formula, system, functional, remark, result
otherwise H-passivated (110) surface of Si, "band of the Si-H stretch of SiH3 bonded to Si (one mode per cell) at the reacting site after the step SiH3Cl(g) → SiH3* + Cl* (at two bonded surface atoms (bare Si and bare Si)), simulation cell of 1.3 nm²", r²SCAN+rVV10, the product may have lower forms, average interatomic distance in the bonds that stretch 1.480 Å; bond-projected interatomic force constant in Cartesian coordinates 17.1 eV/Å²
β-Si₃N₄(0001) surface terminated with 6.0 NH₂ and 6.0 NH per nm², "band of the Si-N stretch of NH2 bonded to Si (mixed with the bend of NH bonded to two Si; motion of the slab's own bonds; one mode per cell) at the reacting site after the step N-H* + SiMe2(NMe2)2 → N-SiMe2(NMe2)* + HNMe2, simulation cell of 1.5 nm²", DFT (PBEsol), the product may have lower forms, average interatomic distance in the bonds that stretch 1.722 Å
OH-terminated amorphous SiO₂ (4.1 OH nm⁻²), "band of the antisymmetric C-H stretch of CH3 bonded to N (the higher in wavenumber of 2 such; one mode per cell) at the reacting site before the step O-H* + O-SiMe2(NMe2)* → (O)2SiMe2* + HNMe2 (earlier: SiMe2(NMe2)2 binds at O-H and loses NMe2 as HNMe2), simulation cell of 1.5 nm²", rev-vdW-DF2, "one small patch, and a learned potential made the glass", average interatomic distance in the bonds that stretch 1.098 Å
"hydroxylated α-Al2O3(0001), with 15.3 bridging OH per nm²", "band of the O-H stretch of hydrogen-bonded OH bonded to two Al (the higher in wavenumber of 2 such; one mode per cell) at the reacting site after the step O-H* + SiMe3(NMe2) → O-SiMe3* + HNMe2, 1.4 nm² cell", DFT (PBEsol), the product may have lower forms, average interatomic distance in the bonds that stretch 0.977 Å